We ran r2SCAN on InZnF₅ in No. 15 and found that its highest phonon frequency ω_max is 644 cm⁻¹, its ω_LO,max at Γ is 644 cm⁻¹, its average phonon wavenumber is 254 cm⁻¹, its Debye characteristic temperature from the first moment of the phonon spectrum is 487 K, its maximum phonon gap is 23 cm⁻¹ and its zero-point energy is 47.3 meV per atom.
We ran r2SCAN on LaO₂ in No. 2 and found that its highest phonon frequency ω_max is 1170 cm⁻¹, its average phonon wavenumber is 277 cm⁻¹, its Debye characteristic temperature from the first moment of the phonon spectrum is 532 K, its maximum phonon gap is 630 cm⁻¹, its zero-point energy is 51.5 meV per atom and its heat capacity per unit mass at constant volume and 298 K is 0.370 kJ/(kg K).